Simulation summary

Rh₂CoAl₄ in R3̄m, no. 166 was studied in optPBE-vdW, where its E_f equals -0.77 eV atom⁻¹.
Within r2SCAN, La₂Au₄ZnCd₃ in C222, no. 21 is found to have an E_f of -0.60 eV atom⁻¹.
LiCuAl₂SeTe₃ in P1, no. 1 was studied in r2SCAN, where its E_f equals -0.72 eV atom⁻¹.
Within PBEsol, Cu₃NbS₃Se in R3m, no. 160 is found to have an E_f of -0.60 eV atom⁻¹.
Mg₃CuS₃Se in Cm, no. 8 was studied in LDA, where its E_f equals -1.00 eV atom⁻¹.
Within HSE06, Al5As4Sb in I-4m2 is found to have an E_f of -0.54 eV atom⁻¹.
Within rev-vdW-DF2, Li2ZrI6 in R-3 (remark: doubtful: it includes the strain energy of another functional's geometry) is found to have an E_f of -1.38 eV atom⁻¹.
BaAg₂SiSe₄ in I4̄2m, no. 121 was studied in SevenNet-0 (machine-learned potential), where its E_f equals -0.81 eV atom⁻¹.
Within PET-OMat-S (machine-learned potential), RuCuAl in I4mm, no. 107 is found to have an E_f of -0.18 eV atom⁻¹.
BaPtSn₃ in I4mm, no. 107 was studied in RPA@r²SCAN, where its E_f equals -0.73 eV atom⁻¹.
Within r2SCAN, KCd2InTe2Se2 in Fmm2 is found to have an E_f of -0.75 eV atom⁻¹.
Within LDA, HfRh₂Ni in P4/mmm, no. 123 is found to have an E_f of -0.70 eV atom⁻¹.
V₂Pt in Fmmm, no. 69 was studied in PET-OMat-S (machine-learned potential), where its E_f equals -0.35 eV atom⁻¹.
Cs₂Sb₂STe₂Se in P1, no. 1 was studied in HSE06, where its E_f equals -0.68 eV atom⁻¹.
WMoTe₄ in R3m, no. 160 was studied in LDA, where its E_f equals -0.18 eV atom⁻¹.
Within r²SCAN+D3(BJ), Zr3Cu4Si2 in P-62m is found to have an E_f of -0.58 eV atom⁻¹.
P2OS2 in Cmc21 was studied in HSE06+D3(BJ), where its E_f equals -0.47 eV atom⁻¹.
Zr6AlN in R-3 was studied in PBEsol, where its E_f equals -0.58 eV atom⁻¹.
Within r2SCAN, Zn₃Al in R3̄m, no. 166 is found to have an E_f of 0.03 eV atom⁻¹.
Hf₂TaMo₃ in Cmm2, no. 35 was studied in PBEsol, where its E_f equals 0.05 eV atom⁻¹.
InGa₂AlAs₄ in C2/m, no. 12 was studied in r²SCAN+SOC (remark: doubtful: it includes the strain energy of another functional's geometry), where its E_f equals -0.07 eV atom⁻¹.
Within PET-OMAD-S (machine-learned potential), Mo₆PtAl in Pm3̄, no. 200 is found to have an E_f of -0.22 eV atom⁻¹.
Within BEEF-vdW, Hf2Sn2O in P4/mmm is found to have an E_f of -0.67 eV atom⁻¹.
Within HSE06, NbRu₂Mo₅ in I4/mmm, no. 139 (remark: doubtful: it includes the strain energy of another functional's geometry) is found to have an E_f of 0.12 eV atom⁻¹.
Within HSE06, SbInO₃ in Pna2₁, no. 33 (remark: doubtful: it includes the strain energy of another functional's geometry) is found to have an E_f of -1.34 eV atom⁻¹.
Sc₃Ru₂Tl in P4/mmm, no. 123 was studied in SG4, where its E_f equals -0.50 eV atom⁻¹.
Within PBEsol+D3(BJ), InGa₅Bi₆ in P3m1, no. 156 (remark: doubtful: it includes the strain energy of another functional's geometry) is found to have an E_f of 0.13 eV atom⁻¹.
ZrSSe in P6₃mc, no. 186 was studied in RPA@r²SCAN, where its E_f equals -1.66 eV atom⁻¹.
Within PBEsol, YTi₂Ru₃ in P4/mmm, no. 123 is found to have an E_f of -0.55 eV atom⁻¹.
RhPt3 in Pm-3m was studied in SevenNet-l3i5 (machine-learned potential), where its E_f equals -0.03 eV atom⁻¹.
Within HSE06, Sr₄Pt in P2/m, no. 10 is found to have an E_f of -0.45 eV atom⁻¹.
Within r2SCAN, YWN₃ in Ama2, no. 40 is found to have an E_f of -1.20 eV atom⁻¹.